Simulation summary

| Formula | Space group | Case | Functional | Remark | Theoretical band gap [eV] | observed |
|---|---|---|---|---|---|---|
| TiTa2C | Cmmm | on the lattice of ZrTa2C | HSE | - | 0.00 | - |
| Ta4VTi5 | P4/mmm | on the lattice of Ta4VMn5 | GGA-PBEsol | - | 0.00 | - |
| NiSiS | Pca21 | on the lattice of PtSiS | HSE | - | 0.69 | - |
| K2MoOCl5 | I4mm | -2% uniaxial strain along [100] | HSE | - | 2.53 | - |
| In2SiO5 | Pnma | on the lattice of Y2SiO5 | HSE | - | 3.16 | - |
| Ca2LaTaO6 | R-3 | - | mBJ | - | 5.16 | - |
| ordered K0.25Li0.75TaO3 | Im-3 | - | DD-r2SCANH | - | 4.94 | - |
| ScNi5 | P6/mmm | - | DFT-LDA | - | 0.00 | - |
| ordered MoReS2.5Te0.5Se | Pm | +1.5% uniaxial strain along [100] | rVV10 | - | 0.00 | - |
| Fe2InSi | P4/mmm | spins alternating (110) planes | HSE | - | 0.00 | - |
| BaBiPO6 | P312 | - | r²SCAN | - | 1.87 | - |
| Al5GaN5As | P1 | - | HSE | - | 1.81 | - |
| Ru3Co2Rh3 | Pmm2 | at 2.5 GPa | GGA-PBEsol | - | 0.00 | - |
| ordered Ba0.5Sr0.5PbZnN2 | Amm2 | - | r2SCAN0 | - | 1.47 | - |
| SrSnSe2 | Cm | - | TASK | - | 1.09 | - |
| LuInO3 | Cmc2_1 | - | HSE06+D3(BJ) | - | 2.94 | - |
| TiIr2Ge | Fm-3m | - | DFT-LDA | - | 0.00 | - |
| BaP2O4H4 | Ccce | +1% uniaxial strain along [001], other dimensions held | DD-r2SCANH | - | 8.33 | - |
| Sn6SSeTe4 | Cm | - | GW (G0W0 from r2SCAN) | doubtful | 0.27 | - |
| NiCo3Ge3Si | R3 | -0.8% biaxial strain in the (10-10) plane | HSE | - | 0.00 | - |
| AgNi8In3 | R3m | - | PBEsol+DMFT | - | 0.00 | - |
| C11H24Cl6Ga2Te2 | P-1 | - | r2SCAN+D3(BJ) | doubtful: the cell isn't fully relaxed | 4.27 | - |
| Hf4O5 | I4/m | - | HSE | - | 0.00 | - |
| V2CO | P6_3/mmc | +1.2% shear strain between [0001] and [1-100] | MS-B86bl | - | 0.00 | - |
| FePd2Ni | P2/m | at 12 GPa | MN15-L | - | 0.00 | - |
| NbAlF3 | Pm-3m | on the lattice of NbInF3 | vdW-DF-cx | - | 0.00 | - |
| PtZn2Sn | P6_3/mmc | - | r2SCAN+rVV10 | - | 0.00 | - |
| NaAg3HfTe4 | P-43m | - | HSE | - | 2.42 | - |
| trigonal BaSi2 | P-3m1 | +1.5% biaxial strain in the (11-20) plane | WC | - | 0.00 | unstrained BaSi2 (orthorhombic BaSi2 type, Pnma): band gap 1.3 eV (300 K, indirect) |
| LaPt | P6_3/mmc | - | HISS | - | 0.00 | LaPt (Cmcm): band gap 0 eV (a metal, no gap) |
| Ta2CrCo | P4/mmm | - | HISS | - | 0.00 | - |
| La2CoNiCu2Si4 | P4mm | +3% biaxial strain in the (110) plane | r²SCAN | - | 0.00 | - |